DFT results

| Compound | Case | Theory | Remark | a_iso(²⁷Al) [MHz] | b(²⁷Al) = (A∥ − A_iso)/2 [MHz] |
|---|---|---|---|---|---|
| AlN (aluminum nitride) | defect pair of a calcium substitutional on aluminum and a zirconium substitutional on aluminum, charge +1, spin 1/2, about C1 symmetry, nucleus: Al with 4 N at 1.85 to 1.90 Å, 1.9 Å from the atom with the most spin, the lower in isotropic coupling's size of 2 such | HSE06 hybrid DFT | the isotropic part lacks core polarization | -27.2 | 0.78 |